Computed values

La4PdZn3 (P4/mmm) was studied in r2SCAN, where its hyperbolic bandwidth equals 0.00 eV and its mean imaginary dielectric constant ε₂ due to interband transitions at wavelengths of 800 to 2500 nm equals 39.
Within r2SCAN, Mg4In3 (#139) is found to have a hyperbolic bandwidth of 0.00 eV and a mean imaginary dielectric constant ε₂ due to interband transitions at wavelengths of 800 to 2500 nm of 61.
Within r2SCAN, BaAg4Si2 (#65) is found to have a hyperbolic bandwidth of 0.00 eV and a mean imaginary dielectric constant ε₂ due to interband transitions at wavelengths of 800 to 2500 nm of 18.
Ca2YRh (#38) was studied in r²SCAN+rVV10, where its hyperbolic bandwidth equals 0.00 eV and its mean imaginary dielectric constant ε₂ due to interband transitions at wavelengths of 800 to 2500 nm equals 35.
Within r2SCAN, MgNiIn4 (#63) is found to have a hyperbolic bandwidth of 0.00 eV and a mean imaginary dielectric constant ε₂ due to interband transitions at wavelengths of 800 to 2500 nm of 63.
Within r2SCAN, Sc3Mg2Al (P4/mmm) is found to have a hyperbolic bandwidth of 0.00 eV and a mean imaginary dielectric constant ε₂ due to interband transitions at wavelengths of 800 to 2500 nm of 32.
platinum (Pt) (#139) was studied in r2SCAN, where its hyperbolic bandwidth equals 0.00 eV and its mean imaginary dielectric constant ε₂ due to interband transitions at wavelengths of 800 to 2500 nm equals 35.
Zr6PdSn2 (#189) was studied in r2SCAN, where its hyperbolic bandwidth equals 0.00 eV and its mean imaginary dielectric constant ε₂ due to interband transitions at wavelengths of 800 to 2500 nm equals 30.
Ca3Pt4Zn4 (Immm) was studied in r2SCAN, where its hyperbolic bandwidth equals 0.00 eV and its mean imaginary dielectric constant ε₂ due to interband transitions at wavelengths of 800 to 2500 nm equals 32.
SrCu2In (#166) was studied in r2SCAN, where its hyperbolic bandwidth equals 0.30 eV and its mean imaginary dielectric constant ε₂ due to interband transitions at wavelengths of 800 to 2500 nm equals 16.
Ca5Au6In (Immm) was studied in r2SCAN, where its hyperbolic bandwidth equals 0.00 eV and its mean imaginary dielectric constant ε₂ due to interband transitions at wavelengths of 800 to 2500 nm equals 44.
La2Pt4CuZn3 (#115) was studied in r2SCAN, where its hyperbolic bandwidth equals 0.00 eV and its mean imaginary dielectric constant ε₂ due to interband transitions at wavelengths of 800 to 2500 nm equals 43.